Calculated properties

1. Sc7Mg2Co2 (Imm2, No. 44): r²SCAN product of resistivity and electron mean free path along the least favourable axis 49.8 ×10⁻¹⁶ Ω m², transport spin polarization 27 %
2. Sr2BiAuO6 (C2/m, No. 12): HSE06 calculated band gap 2.95 eV
3. Pt5ZnAl2 (Cmmm, No. 65): r²SCAN (remark: metallic, and in good metals electrons carry most of the heat) electronic thermal conductivity from the Wiedemann–Franz law at room temperature 35 W/(m K), B/G 2.40, longitudinal wave velocity 4.71 km/s, shear sound velocity 2.44 km/s, Debye velocity 2.73 km/s, Debye temperature (ΘD) 334 K, minimum lattice thermal conductivity 0.90 W/(m K)
4. CuNi2Mn3(PO4)6 (P1, No. 1): HSE06 max. abs. magnetic moment per Mn atom (within atomic spheres) 3.26 μ_B, max. abs. magnetic moment per Ni atom (within atomic spheres) 1.76 μ_B, max. abs. magnetic moment per Cu atom (within atomic spheres) 1.20 μ_B
5. Ni2IrPd (Pmmm, No. 47): r²SCAN first-neighbor distance r(Ni–Ir) 2.55 Å, first-neighbor distance r(Ni–Pd) 2.62 Å
6. C2H9Cl2NNiO4 (P21, No. 4): r²SCAN+U+rVV10 energy above the ground-state hull 66 meV/atom, density 2.21 g cm⁻³
7. Sr2AuSn (P4/mmm): r²SCAN density of states at the Fermi energy 0.46 per eV per atom
8. CuCoZrS4 (Imma, No. 74): r²SCAN shifted to the HSE06 gap refractive index na at 589 nm 3.71, refractive index nb at 589 nm 3.58, RI at 589 nm (along c) 3.98